crystal; symmetry; method; result; experiment
tetragonal indium oxide; P-421c; PBEsol; "density 6.013 g/cm³; mean distance to the nearest neighbour 2.077 Å; lattice constant a 7.321 Å; lattice constant c 5.723 Å; mean distance from the In site to its 5 nearest neighbours 2.135 Å"; In2O3 (cubic bixbyite, Ia-3): density 7.17 g/cm³ (298 K)
tetragonal AlSi2NbO8; I-4m2; PBE; "density 4.242 g/cm³; mean distance to the nearest neighbour 1.692 Å; lattice constant a 6.295 Å; lattice constant c 6.007 Å; mean distance from the Al site to its 8 nearest neighbours 2.122 Å"; -
InAl2; P-3m1; PBE; "density 4.578 g/cm³; mean distance to the nearest neighbour 2.929 Å; lattice constant a 3.055 Å; lattice constant c 7.573 Å; mean distance from the In site to its 12 nearest neighbours 3.122 Å"; -
rhombohedral MoNb6N7; R-3m; PBEsol; "density 8.569 g/cm³; mean distance to the nearest neighbour 2.179 Å; lattice constant a 3.095 Å; lattice constant c 52.66 Å; mean distance from the Mo site to its 6 nearest neighbours 2.163 Å"; -
rutile-type zirconia; P42/mnm; PBE; "density 5.200 g/cm³; mean distance to the nearest neighbour 2.118 Å; lattice constant a 4.907 Å; lattice constant c 3.268 Å; shortest distance from Zr to another atom 2.118 Å"; ZrO2 (phase not stated): density 5.827 g/cm³
trigonal CdGe2SnTe5; P3m1; rev-vdW-DF2; "density 6.519 g/cm³; mean distance to the nearest neighbour 2.947 Å; lattice constant a 4.276 Å; lattice constant c 16.32 Å; mean distance from the Cd site to its 3 nearest neighbours 2.890 Å"; -
hexagonal Ta2MoN3; P-6m2; PBEsol; "density 13.27 g/cm³; mean distance to the nearest neighbour 2.197 Å; lattice constant a 2.910 Å; lattice constant c 8.531 Å; mean distance from the Ta site to its 6 nearest neighbours 2.206 Å"; -
monoclinic ScGa3Al4N8; Cm; r2SCAN; "density 4.368 g/cm³; mean distance to the nearest neighbour 1.910 Å; lattice constant a 21.17 Å; lattice constant b 3.183 Å; lattice constant c 5.542 Å; β of the conventional cell 105.2 °"; -
monoclinic Al3In2P3Sb2; Cm; PBEsol; "density 4.184 g/cm³; mean distance to the nearest neighbour 2.470 Å; lattice constant a 13.83 Å; lattice constant b 4.175 Å; lattice constant c 10.20 Å; β of the conventional cell 119.4 °"; -
orthorhombic MnCo2Pt; Pmm2; PBE; "density 11.96 g/cm³; mean distance to the nearest neighbour 2.505 Å; lattice constant a 2.700 Å; lattice constant b 3.534 Å; lattice constant c 5.353 Å; mean distance from the Pt site to its 12 nearest neighbours 2.664 Å"; -
trigonal GaSbCl; P-3m1; PBE+D3(BJ); "density 5.121 g/cm³; mean distance to the nearest neighbour 2.774 Å; lattice constant a 4.110 Å; lattice constant c 10.06 Å; mean distance from the Cl site to its 3 nearest neighbours 2.895 Å"; -
BaSrNiSbO6; F-43m; PBEsol; "density 6.706 g/cm³; mean distance to the nearest neighbour 2.127 Å; lattice constant a 7.919 Å; mean distance from the Sb site to its 6 nearest neighbours 2.008 Å"; -